Crystal; Space group; System; Theory; Calculated band gap [eV]
Ga3NPSb; P3m1; at 6 GPa; DFT-LDA; 0.00
CdZn2SSe2; Cm; +3% [100] uniaxial strain, lateral dimensions fixed; rev-vdW-DF2; 0.64